DFT results

Within HSE06, the Bi<sub>Hg</sub> defect in HgZn<sub>3</sub>O<sub>4</sub> (Pmn2<sub>1</sub>, #31) (1 in every 4 substituted) is found to have a calculated widest gap near the Fermi level of 1.385 eV and a calculated gap between filled and empty levels of 0.000 eV.